First-principles data

[r2SCAN] LaY5Al6 [Immm]: V_zz(La) = 1.72 ×10²¹ V/m², EFG asymmetry parameter η at the La site = 0.68, unsigned quadrupole coupling constant (QCC) of La = 8.57 MHz, highest ν_NQR(La) = 1.75 MHz
[r2SCAN] Y₂Zn₂Te [No. 166]: V_zz(Y) = -1.60 ×10²¹ V/m², EFG asymmetry parameter η at the Y site = 0.00, V_zz(Zn) = 3.59 ×10²¹ V/m², EFG asymmetry parameter η at the Zn site = 0.00, unsigned quadrupole coupling constant (QCC) of Zn = 10.6 MHz, highest ν_NQR(Zn) = 3.18 MHz
[r2SCAN+rVV10] Rb₃Tl₃CaCl₈ [No. 166]: V_zz(Rb) = 2.79 ×10²¹ V/m², EFG asymmetry parameter η at the Rb site = 0.88, unsigned quadrupole coupling constant (QCC) of Rb = 9.00 MHz, highest ν_NQR(Rb) = 5.04 MHz, V_zz(Tl) = 5.56 ×10²¹ V/m², EFG asymmetry parameter η at the Tl site = 0.50
[r2SCAN] VRh3Ga2 [P4/mmm]: V_zz(V) = 0.93 ×10²¹ V/m², EFG asymmetry parameter η at the V site = 0.18, unsigned quadrupole coupling constant (QCC) of V = 1.17 MHz, highest ν_NQR(V) = 0.250 MHz, V_zz(Ga) = -2.03 ×10²¹ V/m², EFG asymmetry parameter η at the Ga site = 0.02
[r2SCAN] AmZnPO [No. 166]: V_zz(Zn) = 3.41 ×10²¹ V/m², EFG asymmetry parameter η at the Zn site = 0.00, unsigned quadrupole coupling constant (QCC) of Zn = 10.0 MHz, highest ν_NQR(Zn) = 3.01 MHz, V_zz(P) = 0.98 ×10²¹ V/m², EFG asymmetry parameter η at the P site = 0.00
[r2SCAN+rVV10] Cs4K2SbAs [P-6m2]: V_zz(Sb) = 2.59 ×10²¹ V/m², EFG asymmetry parameter η at the Sb site = 0.00, unsigned quadrupole coupling constant (QCC) of Sb = 34.1 MHz, highest ν_NQR(Sb) = 10.2 MHz, V_zz(As) = -1.09 ×10²¹ V/m², EFG asymmetry parameter η at the As site = 0.00
[r2SCAN+rVV10] C₁₈H₁₆CoN₁₄O₂ [No. 2]: V_zz(Co) = -12.6 ×10²¹ V/m², EFG asymmetry parameter η at the Co site = 0.93, unsigned quadrupole coupling constant (QCC) of Co = 128 MHz, highest ν_NQR(Co) = 24.8 MHz, V_zz(O) = -13.8 ×10²¹ V/m², EFG asymmetry parameter η at the O site = 0.74
[r2SCAN+U] Sr₄NiRuO₈ [No. 65]: V_zz(Ni) = 3.66 ×10²¹ V/m², EFG asymmetry parameter η at the Ni site = 0.00, unsigned quadrupole coupling constant (QCC) of Ni = 14.3 MHz, highest ν_NQR(Ni) = 7.16 MHz, V_zz(Ru) = 0.38 ×10²¹ V/m², EFG asymmetry parameter η at the Ru site = 0.35
[r2SCAN] BaYbSi₄N₇ [No. 186]: V_zz(Ba) = -0.23 ×10²¹ V/m², EFG asymmetry parameter η at the Ba site = 0.84, unsigned quadrupole coupling constant (QCC) of Ba = 1.32 MHz, highest ν_NQR(Ba) = 0.735 MHz
[r2SCAN] BaSrMg2 [Cm]: V_zz(Ba) = 4.85 ×10²¹ V/m², EFG asymmetry parameter η at the Ba site = 0.81, unsigned quadrupole coupling constant (QCC) of Ba = 27.7 MHz, highest ν_NQR(Ba) = 15.3 MHz, V_zz(Sr) = -1.27 ×10²¹ V/m², EFG asymmetry parameter η at the Sr site = 0.76
[r2SCAN] MnNi₃Zn₄ [No. 71]: V_zz(Mn) = -2.00 ×10²¹ V/m², EFG asymmetry parameter η at the Mn site = 0.73, unsigned quadrupole coupling constant (QCC) of Mn = 16.0 MHz, highest ν_NQR(Mn) = 4.42 MHz
[r2SCAN] Nb2Ga3Ge [C2/m]: V_zz(Ge) = 7.96 ×10²¹ V/m², EFG asymmetry parameter η at the Ge site = 0.07, unsigned quadrupole coupling constant (QCC) of Ge = 37.7 MHz, highest ν_NQR(Ge) = 6.28 MHz